Simulation summary

Compound & Symmetry & System & Functional & Remark & ε(+1/0) − E$_{VBM}$ in the bulk [eV] & ε(0/-1) − E$_{VBM}$ in the bulk [eV] \\
\hline
Si & Fd-3m, no. 227 & interstitial carbon atom at a 90° Shockley partial dislocation, Burgers vector 1/6⟨112⟩, line along ⟨110⟩, glide plane (111), core structure: glide set, with the double-period reconstruction, one defect per 15.4 Å of line & r²SCAN & not checked against measurements & 0.12 & 0.69 \\